Calculations on rhombohedral Al4 Ga3 P7 (R3m) (using the Ga3Al4As7 cell parameters) with r2SCAN yield a mean distance to the closest neighbouring atom of 2.455 Å and a mean distance d_avg of the 4 nearest atoms from the P site of 2.457 Å.
Calculations on stannite Cu2HgSnTe4 (shear strain of +1.5% between the [110] and [001] directions) with r2SCAN yield a mean distance to the closest neighbouring atom of 2.641 Å, a min. Hg–1NN distance of 2.847 Å and a longest Hg–neighbour distance in the first coordination sphere of 2.848 Å.
Calculations on KNbO3 (P4mm) (-3% uniaxial strain along [001]) with HSE06 (remark: doubtful: two programs disagree under PBEsol) yield a mean distance to the closest neighbouring atom of 2.086 Å and a min. O–1NN distance of 1.838 Å.
Calculations on trigonal Ge2 S1 Se1 Te2 (P3m1) (using the Hf2SSeTe2 cell parameters) with rVV10 yield a mean distance to the closest neighbouring atom of 2.778 Å and an average first-shell bond length around the Ge site of 2.877 Å.
Calculations on Sc2ZnAl (P4/mmm) (+3% biaxial strain in the (110) plane, other dimensions held) with r2SCAN yield a mean distance to the closest neighbouring atom of 2.918 Å, a min. Zn–1NN distance of 2.900 Å and a longest Zn–neighbour distance in the first coordination sphere of 2.958 Å.
With r2SCAN, we obtain for rhombohedral As1 Ga7 Sb6 (R3m) (using the In7AsSb6 cell parameters) a mean distance to the closest neighbouring atom of 2.784 Å and a mean distance d_avg of the 4 nearest atoms from the Ga site of 2.813 Å.
With HSE06+D3, we obtain for trigonal ordered GaTe0.75Se0.25 (P3m1) (shear strain of +0.75% between the [0001] and [11-20] directions) a mean distance to the closest neighbouring atom of 2.531 Å, a min. Se–1NN distance of 2.536 Å and a longest Se–neighbour distance in the first coordination sphere of 2.536 Å.
With r2SCAN, we obtain for cubic Al1 La2 Mg1 (Fm-3m) (using the MgY2Al cell parameters) a mean distance to the closest neighbouring atom of 3.189 Å and a mean distance d_avg of the 8 nearest atoms from the La site of 3.189 Å.
With r2SCAN, we obtain for trigonal O6 Si2 Zr1 (P-31m) (using the ZrGe2O6 cell parameters) a mean distance to the closest neighbouring atom of 1.877 Å and a mean distance d_avg of the 6 nearest atoms from the Si site of 1.837 Å.
With r2SCAN, we obtain for rhombohedral B2 Cd1 Ge1 O6 (R-3) (using the MgB2GeO6 cell parameters) a mean distance to the closest neighbouring atom of 1.487 Å and a mean distance d_avg of the 6 nearest atoms from the Cd site of 2.203 Å.
With r2SCAN+D3(BJ), we obtain for trigonal ordered PtSe1.5Te0.5 (P3m1) (uniaxially strained by +2% along [1-100], zero transverse strain) a mean distance to the closest neighbouring atom of 2.564 Å, a min. Se–1NN distance of 2.539 Å and a longest Se–neighbour distance in the first coordination sphere of 2.583 Å.
With r2SCAN+D3(BJ), we obtain for VMo2TaS8 (Pmm2) (+1.5% shear strain between [010] and [100]) a mean distance to the closest neighbouring atom of 2.389 Å, a min. V–1NN distance of 2.349 Å and a longest V–neighbour distance in the first coordination sphere of 2.374 Å.
Calculations on trigonal Mg1 Pb3 Se6 Sn2 (P3m1) (shear strain of +1.8% between the [11-20] and [1-100] directions) with r2SCAN yield a mean distance to the closest neighbouring atom of 2.961 Å, a min. Mg–1NN distance of 2.801 Å and a longest Mg–neighbour distance in the first coordination sphere of 2.886 Å.
With HSE06, we obtain for ScTaO4 (C2/c) (-3.6% biaxial strain in the (001) plane, other dimensions held) a mean distance to the closest neighbouring atom of 1.917 Å, a min. Sc–1NN distance of 2.079 Å and a longest Sc–neighbour distance in the first coordination sphere of 2.297 Å.
Calculations on InZn (I41/amd) (on the lattice of InSn) with r2SCAN yield a mean distance to the closest neighbouring atom of 3.313 Å and a mean distance d_avg of the 12 nearest atoms from the Zn site of 3.367 Å.
With PBEsol, we obtain for tetragonal B2 Eu1 (I4/mmm) (using the EuC2 cell parameters) a mean distance to the closest neighbouring atom of 1.844 Å and an average first-shell bond length around the B site of 1.551 Å.
Calculations on orthorhombic Ca1 Ga1 Ir2 Y1 (Imm2) (shear strain of +3% between the [001] and [100] directions) with r2SCAN yield a mean distance to the closest neighbouring atom of 2.709 Å, a min. Ir–1NN distance of 2.548 Å and a longest Ir–neighbour distance in the first coordination sphere of 3.107 Å.
With r2SCAN, we obtain for zeta′-Au5Sn (uniaxially strained by +1.5% along [0001], zero transverse strain) a mean distance to the closest neighbouring atom of 2.939 Å, a min. Sn–1NN distance of 2.962 Å and a longest Sn–neighbour distance in the first coordination sphere of 3.000 Å.
With HSE06, we obtain for Cd4MgZnSe5Te (Cm) (-3% biaxial strain in the (001) plane, other dimensions held) a mean distance to the closest neighbouring atom of 2.541 Å, a min. Se–1NN distance of 2.449 Å and a longest Se–neighbour distance in the first coordination sphere of 2.640 Å.
Calculations on BeAg2SiS4 (I-4) (on the lattice of BeAg2GeS4) with r2SCAN yield a mean distance to the closest neighbouring atom of 2.258 Å and a mean distance d_avg of the 4 nearest atoms from the Si site of 2.152 Å.
With r2SCAN, we obtain for HfSiO4 (I41/amd) (+2% biaxial strain in the (100) plane, other dimensions held) a mean distance to the closest neighbouring atom of 1.721 Å, a min. Si–1NN distance of 1.639 Å and a longest Si–neighbour distance in the first coordination sphere of 1.641 Å.
With r2SCAN, we obtain for WMoSi2 (Imm2) (on the lattice of WTiSi2) a mean distance to the closest neighbouring atom of 2.572 Å and a mean distance d_avg of the 12 nearest atoms from the Mo site of 2.769 Å.
Calculations on wurtzite BeO (P63mc) (uniaxially strained by -2.25% along [0001], zero transverse strain) with r2SCAN yield a mean distance to the closest neighbouring atom of 1.627 Å, a min. O–1NN distance of 1.627 Å and a longest O–neighbour distance in the first coordination sphere of 1.638 Å.
With r2SCAN, we obtain for hexagonal Hf6 Ni1 Sb2 (P-62m) (using the Hf6NiGa2 cell parameters) a mean distance to the closest neighbouring atom of 2.731 Å and a mean distance d_avg of the 9 nearest atoms from the Sb site of 2.919 Å.